{"formula": "amorphous SiO2 with 4.1 OH per nm²", "case": "reaction O-H* + SiMe3Cl → O-SiMe3* + HCl (first ligand exchange), 1.45 nm² cell", "xc": "HSE06-D3(BJ)//r2SCAN+rVV10", "remark": "r2SCAN+rVV10 missed its lab check on barriers; one patch of a glass that a learned potential made; the reference surface relaxed to a lower form", "Ea (relative to the adsorbed state) [eV]": 1.42, "ETS − E(separated reactants) [eV]": 0.46, "reverse barrier from the adsorbed products [eV]": 1.05, "overall reaction barrier, maximum energy rise from any state to a subsequent state, including product desorption [eV]": 1.42}